First-principles data

hexagonal ZnTe (space group P63mc), (11-20) surface, 8.6 Å thick layer by HSE06@PBE → conduction band minimum below the vacuum level 2.85 eV; vs experiment: ZnTe (cubic, F-43m): electron affinity 3.53 eV (298 K)
BiSbSeTe2 (space group C2/m), two-dimensional crystal, 3-layer slab by PBE+D3(BJ) (remark: doubtful) → harmonic average of the effective mass of holes over crystal directions 1.595 m0
ε-FeSi (space group P213), (0 0 1) surface, 8.8 Å thick layer by DFT (PBEsol) (remark: doubtful) → mean nearest-neighbour (NN) spacing 2.284 angstrom, slab thickness d between the centres of the outermost atoms 7.372 angstrom, minimum atomic pair distance r_min 2.261 angstrom
TiTaSi2 (titanium tantalum silicide) (space group P-6m2), (11-20) surface, 7.3 Å thick layer by DFT (PBEsol) → mean nearest-neighbour (NN) spacing 2.581 angstrom, slab thickness d between the centres of the outermost atoms 5.615 angstrom, minimum atomic pair distance r_min 2.544 angstrom
NiRu3Si8 (nickel ruthenium silicide) (space group Pm-3m) by DFT (PBE) → enthalpy of formation -0.30 eV per atom
WMoN2 (tungsten molybdenum nitride) (space group P-3m1) by DFT-LDA (remark: doubtful: it includes the strain energy of another functional's geometry) → enthalpy of formation -0.95 eV per atom
Ti2SO (space group Imm2) by DFT (PBEsol) → lowest zone-center optical phonon frequency (negative if imaginary) 205.4 cm^-1
LaGaO3 (lanthanum gallium oxide), thin (100)-oriented layer, t ≈ 8 Å, outermost O atoms replaced with S by PBEsol+D3(BJ) → conduction band minimum below the vacuum level 4.79 eV
ZrTiO4 (zirconium titanium oxide) (space group C2/m), Nb on the Ti site (Nb(Ti)), substituted fraction x = 1/6 by r2SCAN+rVV10 → total spin moment per cell 1 μB, largest atomic spin magnetic moment 0.241 μB
CaMn2P2 (space group P-3m1), (11-20) surface, 3.7 Å film by DFT (PBE) → theoretical band gap E_g 0.00 eV
Al-Pd compound Al2Pd3 (space group I4/mmm), (1 1 0) surface, 6.5 Å thick layer by DFT (PBE) → mean nearest-neighbour (NN) spacing 2.537 angstrom, slab thickness d between the centres of the outermost atoms 4.410 angstrom, minimum atomic pair distance r_min 2.480 angstrom
Li-Ni-Tl compound LiNi2Tl (space group P63/mmc), Ag on the Li site (Ag(Li)), substituted fraction x = 1/6 by DFT (PBEsol) → electronic DOS in a window of about ±0.4 eV centered on the Fermi energy 0.738 states/eV per atom
SnMgTiTe4 (tin magnesium titanium telluride) (space group R3m) by rVV10 → electronic DOS in a window of about ±0.2 eV centered on the Fermi energy 0.505 states/eV per atom, DOS spin polarization near E_F 55.03 %, largest atomic spin magnetic moment 0.362 μB
BaCa3Bi4S8F4, two-dimensional crystal by r2SCAN meta-GGA (remark: doubtful: the cell and its end members may not have kept one structure) → alloy formation energy referenced to the corresponding CaBiS2F and BaBiS2F sheets 13.05 meV/atom
LiFeAs (lithium iron arsenide) (space group P4/nmm), Ga on the Li site (Ga(Li)), Ga doping level: 25% by r2SCAN meta-GGA → electronic DOS in a window of about ±0.4 eV centered on the Fermi energy 0.587 states/eV per atom, DOS spin polarization near E_F -23.47 %, total spin moment per cell 8.332 μB, largest atomic spin magnetic moment 2.165 μB
GeSi5N8 (space group Pm), neutral Si interstitial, 28-atom cell by WC → theoretical widest band gap in the vicinity of the Fermi level 3.087 eV, theoretical gap between the highest occupied and lowest unoccupied levels 0.000 eV